DFT results

Formula; Space group; Case; Method; Remark; Result; measured
NiAl5; P4/mmm; -; r²SCAN+rVV10; -; cell volume per atom 14 Å³/atom; -
stannite Cu2CdGeTe4; -; Si incorporated on the Te sublattice, 1/16 substitution; WC; -; theoretical energy of the lowest unoccupied state relative to the highest occupied state 0.000 eV; -
hexagonal indium oxide; P63/mmc, No. 194; -; DFT-HSE06; -; theoretical band gap 2.2 eV; In2O3 (cubic, Ia-3): band gap 2.8 eV
tetragonal Ti6CuZn; P4/mmm, No. 123; neutral Ti-site vacancy (next to 2 Cu, 8 Ti and 2 Zn), 32-atom cell, μi = μi(pure element); DFT-r2SCAN; -; formation energy 1.8 eV; -
tetragonal RuNi2Cu; P4/mmm, No. 123; (110) surface plane, t_film = 7.3 Å; BEEF-vdW; doubtful: it includes the strain energy of another functional's geometry; γ_surf 2.3 J/m^2; -
BaMg2Ag4Zn; R-3m; (11-20) surface, 11.5 Å film; BEEF-vdW; -; theoretical band gap 0.0 eV; -
tetragonal K3NiO2; P42/mnm, No. 136; (100) surface plane, t_film = 12.0 Å; r²SCAN+rVV10; -; "electronic density of states near the Fermi level (within about 0.2 eV) 0.358 states/eV per atom; spin polarization around the Fermi energy -98.48 %; largest single-site spin moment (m_max) 0.904 μ_B"; -
MnAu3; -; (0001)-oriented film, around 9 Å in thickness; DFT-r2SCAN; not the ground state; largest single-site spin moment (m_max) 4.516 μ_B; -
orthorhombic CuSbTe; Pnma, No. 62; -; DFT-PBEsol; -; "shear modulus (VRH average) 20.34 GPa; Young's modulus E in the Hill approximation 54.14 GPa; Voigt-Reuss-Hill Poisson ratio ν_VRH 0.331; isotropic aggregate VP 3.587 km s⁻¹; speed of sound (shear waves, polycrystal) 1.803 km s⁻¹; Debye temperature from elastic wave velocities 199.0 K"; -
monoclinic Mg25Sn2Te27; Cm, No. 8; dopants on nearby sites; PBEsol0; doubtful: it includes the strain energy of another functional's geometry; energy of the pair relative to the two isolated defects -0.038 eV; -
rock salt plutonium arsenide; -; -; DFT-PBEsol; -; cell volume per atom 24 Å³/atom; -
orthorhombic Ga2AlAs2Sb; Imm2, No. 44; -; DFT-HSE06; -; cell volume per atom 25 Å³/atom; -
Ta2NbNi3Al6; Cm; neutral Nb-on-Al antisite (site 1 of 6), 36-atom cell, from the pure elements; PET-OMAD-S (machine-learned potential); -; formation energy 0.2 eV; -
tetragonal FeCo2PdNi4; P-4m2, No. 115; neutral Fe-on-Ni antisite defect (next to 4 Co, 4 Ni and 4 Pd), 32-atom cell, μi = μi(pure element); BEEF-vdW; doubtful: it includes the strain energy of another functional's geometry; formation energy -0.2 eV; -
trigonal AgCu3Al2; P3m1, No. 156; neutral Cu-site vacancy (site 3 of 3), supercell size: 54 atoms; GAM; -; electronic density of states near the Fermi level (within about 0.4 eV) 0.286 states/eV per atom; -
orthorhombic Pd4Sn; Fdd2, No. 43; (100) surface plane, t_film = 4.8 Å; DFT-r2SCAN; doubtful: the cells may differ in a second way, such as a distortion that only some of them made, so their differences needn't come from the stated change; work function 5.0 eV; -
orthorhombic Ti3Ru; Immm, No. 71; (010) surface plane, t_film = 13.3 Å; r²SCAN+SOC; -; electronic density of states near the Fermi level (within about 0.2 eV) 1.131 states/eV per atom; -
monoclinic SnTeS4; C2/m, No. 12; atomically thin sheet, 5-layer stack; rVV10; -; electron affinity 5.6 eV; -
cubic HfFeCoGa; F-43m, No. 216; Ir incorporated on the Co sublattice, 1/8 substitution; vdW-DF-cx; -; electronic density of states near the Fermi level (within about 0.4 eV) 0.482 states/eV per atom; -
ReB2-type ruthenium diboride; -; (11-20) surface plane, t_film = 8.7 Å; DFT (LDA); -; work function 5.5 eV; -
orthorhombic SrCaGa2; Amm2, No. 38; -; DFT-HSE06; -; theoretical band gap 0.0 eV; -
In2GaAl3Sb6; Pmm2; neutral In vacancy, 48-atom cell; DFT-r2SCAN; doubtful; "total magnetization of the cell 0.163 μ_B; largest single-site spin moment (m_max) 0.026 μ_B"; -
Sr4Mg2In6Al7Cd; Amm2; middle pair; DFT-r2SCAN; -; electronic density of states near the Fermi level (within about 0.4 eV) 0.252 states/eV per atom; -
orthorhombic CdHg3S2TeSe; Amm2, No. 38; -; r²SCAN+D3(BJ); doubtful: it includes the strain energy of another functional's geometry; formation energy referenced to the Amm2 phases of CdHg3S2Te2 and CdHg3S2Se2 12.89 meV per atom; -